| compound | system | method | remark | areal density of contacts from the film's O to the electrode's Mo [per nm²] | shortest length of contacts from the film's O to the electrode's Mo [Å] | mean length of contacts from the film's O to the electrode's Mo [Å] | areal density of contacts from the film's Zr to the electrode's Mo [per nm²] | shortest length of contacts from the film's Zr to the electrode's Mo [Å] | mean length of contacts from the film's Zr to the electrode's Mo [Å] |
|---|---|---|---|---|---|---|---|---|---|
| ferroelectric Pca2_1 Hf0.5Zr0.5O2(001) film sandwiched between Mo(110) electrodes under short-circuit conditions | 8 cation planes thick, ordered alloy, bcc Mo strained to fit the film, abrupt single-domain model, polarization counted from cubic fluorite, with Ta in place of all the outermost cations and 1/2 O added for each outermost cation at its top interface, polarized away from the top interface, at the interface that the polarization points toward | r2SCAN+rVV10 | not checked against measurements; the film reconstructed here | 12.6 | 2.09 | 2.19 | 13.9 | 2.79 | 3.17 |